First-principles data

r²SCAN+rVV10 gives PrCd (110) [Pm-3m] grown on KF (100) [Fm-3m], coincidence cell 2 (remark: this method failed a lab check: work of separation) a work of separation of 0.507 J/m². r²SCAN+rVV10 predicts that GaN (11-20) [P6₃mc] grown on CaMnO₃ (010) [Pnma] has a work of separation of 3.31 J/m², a shortest distance across of 1.92 Å and an interface dipole of -1.15 eV. r²SCAN+rVV10 gives Sn₂S₃ (001) [Pnma] grown on BaF₂ (111) [Fm-3m] a work of separation of 0.283 J/m², a shortest distance across of 2.33 Å and an interface dipole of 0.701 eV. r²SCAN+rVV10 gives LaH₂ (111) [Fm-3m] grown on Nb₂GaC (0001) [P6₃/mmc] a work of separation of 2.38 J/m², a shortest distance across of 1.98 Å and a contact potential of -2.31 eV. r²SCAN+rVV10 gives Li (110) [Im-3m] grown on CoGe₂ (110) [Cmce] a work of separation of 2.17 J/m², a shortest distance across of 2.45 Å and a contact potential of -1.40 eV. r²SCAN+rVV10 gives Ga₄GeO₈ (001) [C2/m] grown on Ba₃P₄ (110) [Fdd2], coincidence cell 2 a work of separation of 1.02 J/m² and a shortest distance across of 2.49 Å. r²SCAN+rVV10 gives Na (110) [Im-3m] grown on LaVO₄ (001) [P2₁/c] (remark: this method failed a lab check: work of separation) a work of separation of 0.751 J/m². r²SCAN+rVV10 gives Fm-3m CaO(100) on F-43m GaP(100) a work of separation of 0.896 J/m², a shortest distance across of 1.95 Å and an interface dipole of -2.78 eV. r²SCAN+rVV10 gives InSb (110) [F-43m] grown on ZnAl₂O₄ (110) [Fd-3m] a work of separation of 0.582 J/m², a shortest distance across of 2.12 Å and an interface dipole of -0.303 eV. r²SCAN+rVV10 gives LaTe (100) [Fm-3m] grown on PmPo (100) [Fm-3m] a work of separation of 0.979 J/m², a shortest distance across of 3.12 Å and a contact potential of -0.482 eV. r²SCAN+rVV10 gives SrY₂O₄ (100) [Pnma] grown on MoTe₂ (0001) [P6₃/mmc] a work of separation of 0.367 J/m², a shortest distance across of 3.38 Å and an interface dipole of -0.389 eV. r²SCAN+rVV10 predicts that ZnSb (010) [Pbca] grown on BaSnO₃ (100) [Pm-3m] has a work of separation of 1.15 J/m², a shortest distance across of 2.01 Å and an interface dipole of 0.859 eV.